## O vacancy near the o-Hf0.5Zr0.5O2(100)/a-Al2O3 interface, in orthorhombic Hf0.5Zr0.5O2, 5.9 Å from interface 1, at a mixed 1Hf/2Zr coordinated site
HSE results
remark: one site in one model; a metastable level; this method missed its lab check
vertical level above valence band of orthorhombic Hf0.5Zr0.5O2 (charge +1 to 0): 5.06 eV
relaxation energy after the vertical transition (charge +1 to 0): 0.93 eV
vertical level above valence band of orthorhombic Hf0.5Zr0.5O2 (charge 0 to +1): 3.13 eV
relaxation energy after the vertical transition (charge 0 to +1): 1.00 eV
mass-weighted displacement ΔQ between the charge states (+1/0): 3.0 amu^½ Å